Simulation summary

[PET-OMat-S (machine-learned potential)] FeRhPt4 intermetallic (space group Amm2, no. 38): VRH shear modulus G = 69.14 GPa, polycrystalline Young's modulus (Hill) = 179.3 GPa, ν (Hill average) = 0.297, polycrystalline longitudinal sound velocity = 3.686 km s⁻¹, transverse sound velocity v_t of the polycrystalline aggregate = 1.982 km s⁻¹, elastic Debye temperature θ_D = 268.5 K
[r2SCAN] AgCd2AlTe4 (space group I-42m): VRH shear modulus G = 15.77 GPa, polycrystalline Young's modulus (Hill) = 42.26 GPa, second-order elastic constant C11 = 57.55 GPa, second-order elastic constant C12 = 36.63 GPa, second-order elastic constant C13 = 37.83 GPa
[PET-OMat-S (machine-learned potential)] FeRuIr4 intermetallic (space group P2/m, no. 10): VRH shear modulus G = 192.8 GPa, polycrystalline Young's modulus (Hill) = 455.2 GPa, ν (Hill average) = 0.181, polycrystalline longitudinal sound velocity = 5.167 km s⁻¹, transverse sound velocity v_t of the polycrystalline aggregate = 3.225 km s⁻¹, elastic Debye temperature θ_D = 440.8 K
[PET-OMAD-S (machine-learned potential)] Ge13PbSi2 (space group P3m1, no. 156): VRH shear modulus G = 33.91 GPa, polycrystalline Young's modulus (Hill) = 85.82 GPa, second-order elastic constant C11 = 108.5 GPa, second-order elastic constant C12 = 38.06 GPa, second-order elastic constant C13 = 32.90 GPa, second-order elastic constant C33 = 124.8 GPa